First-principles data

We ran rev-vdW-DF2 on CH3O/CoSi2(110), Co/Si-terminated surface (supercell area of 1.21 nm²) (remark: not checked against measurements; the surface itself rearranges) and found that its average formation energy per adsorbate at a coverage of 10.7 nm⁻², relative to gas-phase CH4, H2O and H2 is 0.67 eV.

We ran RPBE//rev-vdW-DF2 on an adsorbed Cp layer on the Al-terminated NiAl(100) surface (supercell area of 1.0 nm²) (remark: not checked against measurements; a forced packing, past saturation) and found that its ΔEf per adsorbate at 5.0 nm^-2 vs. CH4(g) and H2(g), mean is 6.90 eV and its ΔEf per adsorbate at 6.0 nm^-2 vs. CH4(g) and H2(g), mean is 7.50 eV.

When Al-terminated Ni2Al3(10-11) with an adlayer of H atoms (supercell area of 1.21 nm²) is calculated with optB88-vdW//rev-vdW-DF2 (remark: not checked against measurements; lies above a mixture of thinner and denser layers in rev-vdW-DF2), the average formation energy per adsorbate at a coverage of 6.6 nm⁻², relative to gas-phase H2 is -0.23 eV and the average formation energy per adsorbate at a coverage of 8.3 nm⁻², relative to gas-phase H2 is -0.23 eV.

We ran r2SCAN+rVV10//rev-vdW-DF2 on an adlayer of HfCp on Si-terminated HfSi(210) (axes b < c < a) (supercell area of 2.14 nm²) (remark: not checked against measurements; at best metastable in rev-vdW-DF2; a forced packing, past saturation) and found that its E_f per adsorbate at 5.6 nm⁻² (average, referenced to Hf(s), CH4(g) and H2(g)) is 5.97 eV.

We ran optB88-vdW//rev-vdW-DF2 on an adlayer of Cp on Si/Ti-terminated C54-TiSi2(131) (axes a < b < c) (1.84 nm² cell) (remark: not checked against measurements) and found that its ΔEf per adsorbate at 3.8 nm^-2 vs. CH4(g) and H2(g), mean is 4.81 eV and its ΔEf per adsorbate at 4.3 nm^-2 vs. CH4(g) and H2(g), mean is 5.09 eV.

We ran RPBE//rev-vdW-DF2 on an adlayer of CH2CHCH2 on Ir(100) (1.19 nm² cell) (remark: at best metastable in rev-vdW-DF2; a forced packing, past saturation) and found that its ΔEf per adsorbate at 5.9 nm^-2 vs. CH4(g) and H2(g), mean is 3.75 eV.

When an adlayer of OH on Al/Cu-terminated η2-CuAl(001) (axes b < c < a) (1.23 nm² cell) is calculated with optB88-vdW//rev-vdW-DF2 (remark: not checked against measurements), the ΔEf per adsorbate at 0.8 nm^-2 vs. H2O(g) and H2(g), mean is -1.57 eV.

When the Pt(111) surface with a 2,4-pentanedionate adlayer (1.69 nm² cell, acac: acetylacetonate) is calculated with RPBE//rev-vdW-DF2 (remark: not checked against measurements), the average formation energy per adsorbate at a coverage of 4.1 nm⁻², relative to gas-phase CH4, H2O and H2 is 7.79 eV and the average formation energy per adsorbate at a coverage of 5.3 nm⁻², relative to gas-phase CH4, H2O and H2 is 8.16 eV.